r2SCAN run on Sc4IrPd2Ag in R-3m, recoil-free γ-ray resonance absorption by iridium-193 finished: Ir quadrupole splitting = 0.82 mm/s, zz component of the Ir electric-field-gradient tensor in its principal axis system = 5.29 ×10²¹ V/m², Ir-site field-gradient asymmetry parameter = 0.00
r2SCAN run on Ni3AuZn2 in P4/mmm, 197Au Mössbauer spectrum finished: Au quadrupole splitting = 0.23 mm/s, zz component of the Au electric-field-gradient tensor in its principal axis system = 2.18 ×10²¹ V/m², Au-site field-gradient asymmetry parameter = 0.00
r2SCAN run on RhIr2Pt2 in C2/m, recoil-free γ-ray resonance absorption by iridium-193 finished: Ir quadrupole splitting = -0.21 mm/s, zz component of the Ir electric-field-gradient tensor in its principal axis system = -1.24 ×10²¹ V/m², Ir-site field-gradient asymmetry parameter = 0.90
r2SCAN run on Fe3AuO in Cmcm, recoil-free γ-ray resonance absorption by gold-197 finished: Au quadrupole splitting = -0.55 mm/s, zz component of the Au electric-field-gradient tensor in its principal axis system = -5.08 ×10²¹ V/m², Au-site field-gradient asymmetry parameter = 0.38
r2SCAN run on BaAu4Ge12 in Im-3, recoil-free γ-ray resonance absorption by gold-197 finished: Au quadrupole splitting = 1.12 mm/s, zz component of the Au electric-field-gradient tensor in its principal axis system = 10.5 ×10²¹ V/m², Au-site field-gradient asymmetry parameter = 0.00
r2SCAN run on AgPtIrO6 in P-31c, 193Ir Mössbauer spectrum finished: Ir quadrupole splitting = 1.27 mm/s, zz component of the Ir electric-field-gradient tensor in its principal axis system = 8.22 ×10²¹ V/m², Ir-site field-gradient asymmetry parameter = 0.14
r2SCAN run on Fe6IrGe in R-3m, recoil-free γ-ray resonance absorption by iridium-193 finished: Ir quadrupole splitting = -0.48 mm/s, zz component of the Ir electric-field-gradient tensor in its principal axis system = -3.09 ×10²¹ V/m², Ir-site field-gradient asymmetry parameter = 0.00
r2SCAN run on Ni3IrGa4 in I4/mmm, 193Ir Mössbauer spectrum finished: Ir quadrupole splitting = 0.62 mm/s, zz component of the Ir electric-field-gradient tensor in its principal axis system = 4.04 ×10²¹ V/m², Ir-site field-gradient asymmetry parameter = 0.00
r2SCAN run on Sr2NiAuSn4 in Amm2, recoil-free γ-ray resonance absorption by gold-197 finished: Au quadrupole splitting = -0.70 mm/s, zz component of the Au electric-field-gradient tensor in its principal axis system = -6.40 ×10²¹ V/m², Au-site field-gradient asymmetry parameter = 0.40
r2SCAN+rVV10 run on K2AuSbCl6 in P1, recoil-free γ-ray resonance absorption by gold-197 finished: Au quadrupole splitting = -3.98 mm/s, zz component of the Au electric-field-gradient tensor in its principal axis system = -37.3 ×10²¹ V/m², Au-site field-gradient asymmetry parameter = 0.21
r2SCAN run on Sc3IrIn2 in Cmmm, 193Ir Mössbauer spectrum finished: Ir quadrupole splitting = -1.13 mm/s, zz component of the Ir electric-field-gradient tensor in its principal axis system = -7.34 ×10²¹ V/m², Ir-site field-gradient asymmetry parameter = 0.05
r2SCAN run on Ca5AuPb4 in P4/mmm, recoil-free γ-ray resonance absorption by gold-197 finished: Au quadrupole splitting = 1.09 mm/s, zz component of the Au electric-field-gradient tensor in its principal axis system = 10.3 ×10²¹ V/m², Au-site field-gradient asymmetry parameter = 0.00
r2SCAN run on Ba2AuScO4 in P4/mmm, recoil-free γ-ray resonance absorption by gold-197 finished: Au quadrupole splitting = -5.65 mm/s, zz component of the Au electric-field-gradient tensor in its principal axis system = -53.3 ×10²¹ V/m², Au-site field-gradient asymmetry parameter = 0.00
r2SCAN run on Pd2AuGa4 in C2/m, recoil-free γ-ray resonance absorption by gold-197 finished: Au quadrupole splitting = -3.49 mm/s, zz component of the Au electric-field-gradient tensor in its principal axis system = -31.4 ×10²¹ V/m², Au-site field-gradient asymmetry parameter = 0.54
r2SCAN run on IrAl2 in Pnma, 193Ir Mössbauer spectrum finished: Ir quadrupole splitting = -3.84 mm/s, zz component of the Ir electric-field-gradient tensor in its principal axis system = -24.8 ×10²¹ V/m², Ir-site field-gradient asymmetry parameter = 0.10
r2SCAN run on Ti5Co4Au in P4/mmm, 197Au Mössbauer spectrum finished: Au quadrupole splitting = -1.40 mm/s, zz component of the Au electric-field-gradient tensor in its principal axis system = -13.2 ×10²¹ V/m², Au-site field-gradient asymmetry parameter = 0.00
r2SCAN run on AcCoIrO6 in P312, recoil-free γ-ray resonance absorption by iridium-193 finished: Ir quadrupole splitting = 1.64 mm/s, zz component of the Ir electric-field-gradient tensor in its principal axis system = 10.6 ×10²¹ V/m², Ir-site field-gradient asymmetry parameter = 0.00
r2SCAN run on SrIr4Ge6 in I-42m, recoil-free γ-ray resonance absorption by iridium-193 finished: Ir quadrupole splitting = 1.81 mm/s, zz component of the Ir electric-field-gradient tensor in its principal axis system = 11.7 ×10²¹ V/m², Ir-site field-gradient asymmetry parameter = 0.16
r2SCAN run on CaY2IrO6 in P21/c, 193Ir Mössbauer spectrum finished: Ir quadrupole splitting = -5.16 mm/s, zz component of the Ir electric-field-gradient tensor in its principal axis system = -33.0 ×10²¹ V/m², Ir-site field-gradient asymmetry parameter = 0.30
r2SCAN run on Pt2AuIn4 in R-3m, 197Au Mössbauer spectrum finished: Au quadrupole splitting = -3.70 mm/s, zz component of the Au electric-field-gradient tensor in its principal axis system = -34.9 ×10²¹ V/m², Au-site field-gradient asymmetry parameter = 0.00
r2SCAN run on NaPb2IrO6 in R3, recoil-free γ-ray resonance absorption by iridium-193 finished: Ir quadrupole splitting = -0.67 mm/s, zz component of the Ir electric-field-gradient tensor in its principal axis system = -4.34 ×10²¹ V/m², Ir-site field-gradient asymmetry parameter = 0.00
r2SCAN+rVV10 run on CsCeAuTe3 in Cmcm, 197Au Mössbauer spectrum finished: Au quadrupole splitting = -0.55 mm/s, zz component of the Au electric-field-gradient tensor in its principal axis system = -5.21 ×10²¹ V/m², Au-site field-gradient asymmetry parameter = 0.14
r2SCAN+rVV10 run on Sr6IrPt in Amm2, recoil-free γ-ray resonance absorption by iridium-193 finished: Ir quadrupole splitting = -0.87 mm/s, zz component of the Ir electric-field-gradient tensor in its principal axis system = -5.18 ×10²¹ V/m², Ir-site field-gradient asymmetry parameter = 0.72
r2SCAN run on La2AuS4 in P21/c, recoil-free γ-ray resonance absorption by gold-197 finished: Au quadrupole splitting = -4.20 mm/s, zz component of the Au electric-field-gradient tensor in its principal axis system = -34.9 ×10²¹ V/m², Au-site field-gradient asymmetry parameter = 0.93